DFT results

| Crystal | Space group | Case | Method | Remark | Result |
|---|---|---|---|---|---|
| one Mo adatom on 0.25 ML S/Ru(0001) | - | - | RPBE | the same calculation in r2SCAN+rVV10 missed its lab check on metal adatoms; the added element's arrangement is assumed | adatom adsorption energy, E_ads = E(slab+atom) − E(slab) − E(atom) -4.572 eV |
| clean Si(001)-2x1 | - | reaction Sb (adatom) + Si (top layer) → Sb (top layer) + Si (adatom) (an adatom's exchange into the top layer), surface supercell of 2.36 nm² | rev-vdW-DF2//r2SCAN+rVV10 | not checked against measurements; a bare dimer is flat rather than buckled in some state; its electronic state is in doubt; other bonds change too | activation energy barrier (E_a) 1.49 eV; reverse barrier 1.38 eV |
| Ru2Si | #62 | off-stoichiometric, +0.2 at.% Ru | RPBE + dilute-defect thermodynamics | the same calculation in r2SCAN missed its lab check on diffusion in compounds; a lower path may exist | Arrhenius activation energy of D_c for the Ru antisite-vacancy pair at 300 °C, including defect formation and migration 4.78 eV; Arrhenius activation energy of D_c for the Si antisite-vacancy pair at 300 °C, including defect formation and migration 4.86 eV; effective E_a of diffusion by the divacancy mechanism at 300 °C, c direction, sum of formation and migration energies 4.82 eV; effective diffusion activation energy, interstitial Si, c direction, 300 °C, including formation and migration contributions 4.31 eV |
| the aqueous equilibrium [FeF4(H2O)2]⁻ + F⁻ ⇌ [FeF5(H2O)]²⁻ + H2O | - | - | ωB97M-V/SMD//B3LYP-D4 with no outer waters | this method missed its lab check; the method's mean absolute error on like measurements is 8.1 log units | lg K for complex formation at 25 °C 9.7; standard free energy of reaction (ΔG°_r, 25 °C) -55.1 kJ mol⁻¹ |
| abstraction reaction ZrCl4 + SiH3 → ZrCl3 + SiH3Cl in the gas phase | - | - | PBE0-D3(BJ)//ωB97X-D3(BJ) | the same calculation in ωB97M-V missed its lab check on transition metals' reaction enthalpies | reaction enthalpy ΔH_r (298 K) 26.3 kJ mol⁻¹ |
| initially bare amorphous HfO2, after adsorbing 2.5 HF per nm² | - | removal of one surface atom as H2O(g), 1.20 nm² cell | rev-vdW-DF2//r2SCAN+rVV10 | not checked against measurements; a rebuilt layer, which a real surface needn't reach; an upper bound; one patch of a glass that a learned potential made | ΔE_removal at the most favorable site found, with any ligands drawn from the surface 2.07 eV |
| In-doped wurtzite AlN with In on 8.33% of cation sites | - | (0001) film, biaxial strain ε = +1%, one quasi-random cation arrangement in an Al44In4N48 cell | DFT (PBEsol) | not checked against measurements | unit-cell parameter a 3.178 angstrom; unit-cell parameter c 5.016 angstrom |
| tetragonal (P42/nmc) Hf0.5Zr0.5O2 with Gd on 6.25% of the cation sites and compensating vacancies on 1.56% of the O sites | - | stress-free, one quasi-random Hf15Zr15Gd2O63 cell | r2SCAN+rVV10 | not checked against measurements; 4f levels left out | calculated band gap E_g (counting any defect levels) 4.59 eV |
| surface reaction CH2CHO* + O* ⟶ CHCHO* + OH* on the Mo(321) slab | - | - | harmonic transition-state theory on rev-vdW-DF2 | this method missed its lab check on barriers | lg(k_f/s⁻¹) at 200 °C, site-normalised, unit coverages -0.6; lg(k_f/s⁻¹) at 300 °C, site-normalised, unit coverages 1.8; lg(k_f/s⁻¹) at 400 °C, site-normalised, unit coverages 3.5; 300 °C reverse rate constant per site at unit coverages, log10(k/s⁻¹) 4.1 |
| InGaZnO4 with an amorphous structure | - | O atom (neighbours Ga at 1.89 Å (which has 4 O), Ga at 2.05 Å (5 O), In at 2.32 Å (5 O), In at 2.35 Å (5 O); 2.8 Å from the defect) at an O vacancy (charge 0; the missing O was bonded to 3 In and 1 Zn; nearest metals Zn at 1.6 Å, In at 1.6 Å, In at 2.3 Å, In at 2.5 Å and Ga at 3.6 Å) | HSE06 on r2SCAN geometries | such values missed their lab check; a learned potential made the glass | oxygen-17 quadrupolar coupling C_Q 2.59 MHz; electric-field-gradient (EFG) asymmetry η 0.70 |
| 3C-silicon carbide | - | B interstitial defect (B_i), q = +1, no scattering by free electrons or holes | HSE06 (partly with r2SCAN force constants) + T-matrix and Boltzmann transport | the same calculation in r2SCAN missed its lab check on dopants that give free carriers; the defect's scattering is probably a little low; may not be converged in the phonon mesh; from a small supercell, whose images affect the defect strongly | threshold defect concentration (10% decrease in lattice thermal conductivity κ_lat, 300 K) 8.9e+18 per cm³; threshold defect concentration (50% decrease in lattice thermal conductivity κ_lat, 300 K) 1.8e+20 per cm³ |
| α-cristobalite SiO2(101) surface with 4.9 single silanol groups per nm² | - | band of the Si-O stretch of OH bonded to Si (mixed with the motion of the slab's own bonds; the lower in wavenumber of 2 such; one mode per cell) at the reacting site after the step O-H* + SiMe2(NMe2)2 → O-SiMe(NMe2)2* + CH4, simulation cell of 1.6 nm² | r2SCAN+rVV10 | the product may have lower forms | average length of the stretching bonds 1.632 angstrom; Cartesian force constant of the bonded pair projected onto the bond axis 25.6 eV/Å²; proportion of the band due to the named motion 78 % |
| α-aluminum fluoride | #167 | Ti interstitial defect (Ti_i) | r2SCAN with HSE06 band edges | a lower state may be missing; the guest may have taken a host atom's site; less sure for a partly filled d or f shell; an unsure finite-size correction; the carriers may be the host's own; a charge may not be stable; the host's gap may be too narrow | (4+/3+) defect level above the top of the valence band 1.59 eV; (4+/3+) defect level below the bottom of the conduction band 8.92 eV |
| Ti(0001) slab with a single W-for-Ti substitution at 2.2 Å depth | - | - | RPBE on rescaled rev-vdW-DF2 geometries | the same calculation in rev-vdW-DF2 missed its lab check on pure metals; magnetic, but relaxed without spin | W-for-Ti substitution energy vs. solid tungsten and titanium 0.62 eV |
| the reaction CHNC(CH3)NC* + O* → CNC(CH3)NC* + OH* on Ni(111) | - | - | RPBE//rev-vdW-DF2 | - | E_act vs. separately adsorbed reactants 0.91 eV |
| beta-silicon nitride | #176 | P dopant on a N site (P_N), energetically preferred configuration in each charge state | r2SCAN meta-GGA | not checked against measurements | lowest principal elastic dipole moment at charge 0 (positive sign: defect expands the lattice) 5.7 eV; middle principal value of the elastic dipole tensor P_ij at q = 0 (positive = expands the crystal) 20.4 eV; largest eigenvalue of the defect force-dipole tensor at charge 0 (positive when the defect expands the lattice) 27.9 eV |
| gaseous MoHF2⁺ | - | cation of: difluorohydridomolybdenum | ωB97M-V//ωB97X-D3(BJ) | - | ground state multiplicity M 3 |
| 4H-SiC (space group P6₃mc) in which Al replaces 6.25% of the Si atoms (3.0×10²¹ cm⁻³) | - | ordered neutral h-site dopants, 4 C neighbors, undoped-host lattice (r2SCAN), site sym. 3m, w/o SOC | r2SCAN meta-GGA | the same calculation in HSE06 missed its lab check; another form is close in energy, and other methods may prefer it; the mass is rough, as the band is strongly mixed | m*_h,opt 1.39 mₑ; unscreened plasma energy ħω_p 1.73 eV |
| amorphous 3:1:2 indium-gallium-zinc oxide | - | Zn atom (bonded to 3 O at 1.86 to 2.18 Å), sample 3, generated by quenching, no defect introduced | r2SCAN meta-GGA | such values missed their lab check; a learned potential made the glass | ⁶⁷Zn quadrupolar coupling constant C_Q -44.7 MHz; electric-field-gradient (EFG) asymmetry η 0.66 |
| aqueous reaction of HCl with Si(NH2)3–N(SiH3)2 (a molecular model of silicon nitride) to cleave the Si–N linkage | - | direct mechanism with no adduct intermediate, 3 additional explicit waters, preformed etchant complex at 1 mol/L | ωB97M-V/SMD//B3LYP-D4 | this method missed its lab check; the change with temperature is unreliable; probably overstates the barrier, as another protonated group would leave first; ωB97M-V's Si-N barriers are far below those from measured etch rates | largest free energy barrier at 80 °C measured from the reactants or any preceding on- or off-pathway minimum 163.2 kJ mol⁻¹; per-bond log10 TST rate (rate in s⁻¹) for 1 M preassociated etchant at T = 80 °C -11.3 |
| Cl-doped Σ27(115)[1-10] STGB in fcc Cu | - | solute coverage of one atom per 1.00 nm² | r2SCAN meta-GGA | not checked against measurements | solute energy at the fracture surface, left in place after cleavage, relative to substitutional solution in bulk Cu (negative = segregates) -3.40 eV |
| clean Mo(110) compared with amorphous SiO2 with an OH density of 4.1 nm⁻² | - | initial uptake of MoOCl4 after the inhibitor 3-hexyne (100 Pa; a layer with a one-molecule gap in each cell wherever it stays), at 10 Pa precursor | transition-state theory on optB88-vdW//r2SCAN+rVV10 (no better than guessing on published processes) | r2SCAN+rVV10 missed its lab check on sticking probabilities; first steps on ideal surfaces, not a film's selectivity; one patch of a glass that a learned potential made; the slab has a lower form; this approach missed its lab check on selectivity; uptake on Mo(110) may be too high | orders of magnitude by which uptake on Mo(110) is faster than on SiO2 at 250 °C 1.1; orders of magnitude by which uptake on Mo(110) is faster than on SiO2 at 400 °C 1.9; orders of magnitude by which uptake on Mo(110) is faster than on SiO2 at 550 °C 2.4 |
| electron-induced heterolytic dissociation RuI(CO) → RuI⁻ + CO⁺ in the gas phase | - | - | B2GP-PLYP-D3(BJ)//ωB97X-D3(BJ) | not checked against measurements; a ground state's spin is unsure | thermochemical threshold E_th(0 K) 14.42 eV |
| aqueous reaction of H3PO4 with Si(NH2)2F–NHSiH3 (a molecular model of silicon nitride) to cleave the Si–N linkage | - | 1 further explicit water, etchant at 1 mol/L, associative path | ωB97M-V/SMD//B3LYP-D4 | this method missed its lab check; in ωB97M-V/SMD it lies below a neighboring minimum, so is no barrier from that side | free energy of the H-transfer transition state TS4 relative to the isolated reactants at 25 °C -73.1 kJ mol⁻¹; ΔG (separated reactants → TS5, H transfer, T = 25 °C) -77.2 kJ mol⁻¹ |